Computed values

We ran HSE06 on r2SCAN geometries on an In atom (bonded to 6 O at 2.04 to 2.47 Å) in amorphous In-Zn oxide (In:Zn = 5:1) (defect-free, quenched sample 6) (remark: such values missed their lab check, which had only other elements; a learned potential made the glass) and found that its quadrupole coupling C_Q of ¹¹⁵In is -233 MHz.

We ran rev-vdW-DF2 on an ordered monolayer of the phosphonic acid C11H25O4P (R-PO(OH)2 → RPO3H* + ½ H2, R = 11-hydroxyundecyl) on pristine Au(111) (3.92 molecules per nm², 2 per cell) (remark: not checked against measurements; without the herringbone reconstruction) and found that its reaction energy per molecule (from the uncoated surface and the gas, negative if favourable) is -1.31 eV, its reaction energy per area (from the uncoated surface and the gas, negative if favourable) is -5.1 eV/nm² and its work function of the uncoated surface is 5.49 eV.

We ran LAK on r2SCAN geometries on an O atom (bonded to 3 Ga; 3.02 Å from the defect) at an O vacancy (charge 0; the missing O was bonded to 3 Ga; nearest metals Ga at 1.5 Å, Ga at 1.6 Å, Ga at 2.1 Å, Ga at 3.3 Å and Ga at 3.4 Å) in amorphous In-Ga oxide (In:Ga = 1:5) (remark: such values missed their lab check; a learned potential made the glass) and found that its quadrupole coupling C_Q of ¹⁷O is 6.34 MHz.

We ran PBEsol ΔSCF on r2SCAN geometries on N on O's site next to Si on Hf's site in HfSiO4 in I41/amd (charge +3, atom: Si with 4 O at 1.65 to 1.98 Å and 1 N at 1.85 Å, part of the defect) (remark: such values missed their lab check; the frozen core may make Si's shifts 10 to 20% too large) and found that its core-level Si 2p binding-energy shift (relative to the perfect crystal) is 2.41 eV.

We ran rev-vdW-DF2 on solid Y(phen)(acac)3 (molecular crystal, space group P21/c, 4 formula units per primitive cell, hypothetical packing copied from the Er analogue) and found that its mean Y-O bond length is 2.326 Å, its mean Y-N bond length is 2.536 Å, its shortest intermolecular O-H contact is 2.22 Å, its shortest intermolecular C-H contact is 2.56 Å, its shortest intermolecular H-H contact is 2.25 Å and its shortest intermolecular Y-C contact is 4.08 Å.

We ran B3LYP-D4/C-PCM with no outer waters on the aqueous species Ce(C6H8N3O2)(H2O)7²⁺ (tricapped trigonal prismatic, doublet, ligand bound by 1 amine N and 1 carboxyl O, protonated at ring N; ligand, in any protonation state: L-histidinate) and found that its bond length from Ce to the ligand's carboxyl O is 2.461 Å, its bond length from Ce to the ligand's amine N is 2.655 Å, its shortest bond length from Ce to water is 2.558 Å and its longest bond length from Ce to water is 2.666 Å.

We ran r2SCAN+rVV10 on rev-vdW-DF2 geometries on an ordered monolayer of the phosphonic acid C8H19O3P (R-PO(OH)2 → RPO3H* + H*, R = octyl, H* on a surface anion) on uncoated beta-Ga2O3(010) (remark: not checked against measurements; the uncoated surface has a lower, rebuilt form; a small difference, which magnifies errors; at one density or more, protons moved, so the layer isn't quite the equation's product; at one density or more, includes a rearrangement of the surface) and found that its reaction energy per added molecule (on going from 1.46 to 2.91 per nm², negative if favourable) is -4.0 eV and its reaction energy per added molecule (on going from 2.91 to 4.37 per nm², negative if favourable) is -2.9 eV.

When HCOOH* → HCOO* + H* on Ir(211) precovered with 9.1 CO/nm² (1.09 nm² cell) is calculated with harmonic transition-state theory on r2SCAN+rVV10//rev-vdW-DF2 (remark: the same calculation in rev-vdW-DF2 missed its lab check on clean surfaces' barriers; any barrier to entering the layer is left out), the log10 of the reaction probability per collision from the gas (300 °C, if the layer doesn't block it) is -0.2.